Nb$_{2}$Te in P4/nmm by r²SCAN+D3(BJ) -> mass density 8.132 g/cm³, average nearest-neighbor distance 2.857 Å, a-axis lattice constant 3.473 Å, unit-cell edge length c 10.61 Å, average first-shell bond length around the Nb site 3.081 Å
ordered Ga$_{0.25}$Al$_{0.75}$Sb in R3m by DFT-PBEsol -> lowest optical-branch frequency at the BZ center (negative for an imaginary mode) 38.01 1/cm, κ$_{l}$,avg (300 K) 30.80 W m⁻¹ K⁻¹, basal-plane (⊥ c) lattice thermal conductivity at T = 300 K 32.78 W m⁻¹ K⁻¹, isotropic average of the lattice thermal conductivity tensor at 300 K in the absence of isotopic disorder 31.32 W m⁻¹ K⁻¹
LaNi$_{2}$Ga$_{2}$ in I4/mmm by DFT-r2SCAN -> mass density 7.451 g/cm³, average nearest-neighbor distance 2.549 Å, a-axis lattice constant 4.227 Å, unit-cell edge length c 9.871 Å, average distance from the Ni site to its 4 nearest neighbors 2.374 Å
TaMo$_{2}$SiC$_{4}$ in P3m1 by TM -> enthalpy of formation 0.13 eV/atom
Mg$_{4}$ZnCdO$_{6}$ in C2/m by MACE-MPA-0 (machine-learned potential) -> enthalpy of formation -2.28 eV/atom
RbCdYBr$_{3}$Cl$_{3}$ in P1 by optB88-vdW (remark: doubtful: it relaxed to a cell whose proportions differ from the given one's by over 8%) -> hole effective mass (harmonic mean over directions) 2.774 m_0, highest Γ-point phonon frequency of the simulation cell 261.5 1/cm
BaAgGe$_{3}$ in I4mm by DFT-r2SCAN (remark: without LO-TO splitting) -> highest-frequency Γ mode without LO–TO splitting 196 1/cm
silicon monotelluride in P6$_{3}$/mmc by DFT (LDA) -> cell volume per atom 23.4 Å³ per atom
ZrRu$_{2}$Si in Fm$\bar{3}$m by GW (G0W0@r²SCAN) -> computed E$_{gap}$ 0.64 eV
Pt$_{3}$Rh in Pm$\bar{3}$m by PET-OMat-S (machine-learned potential) -> lowest optical-branch frequency at the BZ center (negative for an imaginary mode) 117.5 1/cm
GaAl3N2As2 in P3m1 by DFT-HSE06 -> lowest optical-branch frequency at the BZ center (negative for an imaginary mode) 57.46 1/cm
Sc$_{2}$RhPd in Fm$\bar{3}$m by PET-MAD-S 1.6 (machine-learned potential) -> lowest optical-branch frequency at the BZ center (negative for an imaginary mode) 117.3 1/cm